First-principles data

| Crystal | Space group | Case | Functional | Remark | Result |
|---|---|---|---|---|---|
| BNi6Sn2 | Fm-3m, No. 225 | - | LDA | - | near-Fermi-level density of states (DOS, window half-width ≈ 0.2 eV) 0.664 states/eV per atom |
| B2 RuTi | Pm-3m, No. 221 | - | HSE06 | - | near-Fermi-level density of states (DOS, window half-width ≈ 0.2 eV) 0.149 states/eV per atom |
| AuGaIn2 | R3m, No. 160 | - | PBEsol | - | near-Fermi-level density of states (DOS, window half-width ≈ 0.2 eV) 0.348 states/eV per atom; mean carrier speed at the Fermi energy 10.89 10⁵ m/s; polycrystalline shear modulus in the Voigt-Reuss-Hill approximation 10.07 GPa; E_VRH 28.57 GPa; C11 77.70 GPa; C12 54.05 GPa |
| ordered Ta0.5Nb0.5Mo4 | Cmmm, No. 65 | +2% biaxial strain in the (001) plane, other dimensions held | BEEF-vdW | doubtful | near-Fermi-level density of states (DOS, window half-width ≈ 0.2 eV) 0.520 states/eV per atom |
| WRu2Pd | P4/mmm | - | LDA | - | near-Fermi-level density of states (DOS, window half-width ≈ 0.2 eV) 0.563 states/eV per atom; mean carrier speed at the Fermi energy 5.089 10⁵ m/s |
| AgHfSn | P63mc, No. 186 | - | BLYP | - | near-Fermi-level density of states (DOS, window half-width ≈ 0.2 eV) 0.346 states/eV per atom |
| SSnTe | P63mc, No. 186 | +2% uniaxial strain along [1-100] | r2SCAN+D3(BJ) | - | near-Fermi-level density of states (DOS, window half-width ≈ 0.2 eV) 0.177 states/eV per atom; total energy per atom referenced to zero strain 1.814 meV/atom; uniaxial stress (tension positive) 1.199 GPa |
| Ag5Sn | R32, No. 155 | - | mBEEF | - | near-Fermi-level density of states (DOS, window half-width ≈ 0.2 eV) 0.272 states/eV per atom |
| MoP2 (molybdenum diphosphide) | C2/m, No. 12 | at 12 GPa | LDA | - | near-Fermi-level density of states (DOS, window half-width ≈ 0.2 eV) 0.185 states/eV per atom |
| CuSnSrZn2 | Imm2, No. 44 | on the lattice of SrAuZn2Sn | r2SCAN+rVV10+SOC | - | near-Fermi-level density of states (DOS, window half-width ≈ 0.2 eV) 0.449 states/eV per atom |
| GaNiO3 | P63/mmc, No. 194 | -1% biaxial strain in the (11-20) plane | PBEsol | - | near-Fermi-level density of states (DOS, window half-width ≈ 0.2 eV) 0.254 states/eV per atom; degree of spin polarisation around EF 98.64 %; largest local magnetic moment (spin contribution) 0.762 μ_B; total energy per atom referenced to zero strain 1.400 meV/atom; direction-averaged in-plane stress σip (positive for tension) -2.353 GPa |
| CsCl-type CdY | - | - | vdW-DF2 | - | near-Fermi-level density of states (DOS, window half-width ≈ 0.2 eV) 1.281 states/eV per atom; mean carrier speed at the Fermi energy 2.797 10⁵ m/s |
| C2NTi3 | I4/mmm, No. 139 | on the lattice of Zr3C2N | WC | - | near-Fermi-level density of states (DOS, window half-width ≈ 0.2 eV) 0.375 states/eV per atom |
| ordered Ba0.5Sr1.5Zn | P4mm, No. 99 | - | r2SCAN+SOC | - | near-Fermi-level density of states (DOS, window half-width ≈ 0.2 eV) 0.825 states/eV per atom |
| NiPdSiTi | F-43m, No. 216 | - | r2SCAN | - | near-Fermi-level density of states (DOS, window half-width ≈ 0.2 eV) 0.581 states/eV per atom; mean carrier speed at the Fermi energy 3.387 10⁵ m/s; ħω_p (directional average) 3.748 eV; directionally averaged resistivity–mean free path product 12.96 10⁻¹⁶ Ω m² |
| Au2Nb | P6/mmm, No. 191 | - | optB86b-vdW | - | near-Fermi-level density of states (DOS, window half-width ≈ 0.2 eV) 0.323 states/eV per atom; mean carrier speed at the Fermi energy 6.028 10⁵ m/s |